| Formula | Symmetry | Case | Functional | Remark | Result |
|---|---|---|---|---|---|
| monoclinic ScTaO4 (scandium tantalate) | C2/c | - | HSE06 | - | calculated band gap Eg 5.42 eV |
| orthorhombic Ba3MoN4 | Pbca | - | HSE06 | - | volume 21.5 Å^3/atom |
| tetragonal Ca2Pd5P2 | P4/mmm | (001) surface plane | RPBE | - | H adsorption energy (RPBE) -0.024 eV; E_ads of CO (RPBE) -0.40 eV; RPBE-calculated ΔE_ads(H) − ΔE_ads(CO) 0.38 eV |
| trigonal Sr2Rh | P-3m1 | - | r2SCAN | - | total magnetic moment per atom 0.00 μ_B/atom |
| rhombohedral ErOF (erbium oxyfluoride) | R-3m | (0001) surface plane | r2SCAN | 4f levels left out | IP 6.84 eV |
| manganochromite (manganese chromite) | - | - | r2SCAN+U | - | formation energy of a surface O vacancy 5.33 eV |
| rhombohedral CdAl4As4S | R3m | - | HSE06 | - | p-type Fermi surface complexity factor calculated with the HSE06 hybrid functional 1.2; smallest eigenvalue of the HSE06 hole effective mass tensor 0.40 m_e; largest eigenvalue of the HSE06 hole effective mass tensor 12.12 m_e; min[E_VB1(k) − E_VB2(k)] for the top two valence bands near the VBM (HSE06) 0.11 eV; assured valence-band Fermi surface complexity factor Nv*K* from HSE06 1.2; assured HSE06 hole DOS effective mass 0.68 m_e |
| ZrW2O8 | P213 | Al on Zr's site | the study of a defect (r2SCAN, against HSE06's band edges, with one trapped carrier's self-interaction removed) | - | defect formation energy E_f (EF at midgap, most favorable chemical potentials) 0.74 eV |